Simulation summary

We ran BEEF-vdW on monoclinic ordered Cu$_{2}$Sn$_{0.5}$Ge$_{0.5}$Te$_{3}$ in #8 (+1% strain along [010], no Poisson relaxation) and found that its electronic DOS in a window of about ±0.4 eV centered on the Fermi energy is 0.237 states/eV per atom.

We ran BEEF-vdW on monoclinic La$_{4}$IrO$_{7}$ in #12 (uniaxial strain ∥ [010]: -4.5%) and found that its electronic DOS in a window of about ±0.4 eV centered on the Fermi energy is 0.122 states/eV per atom.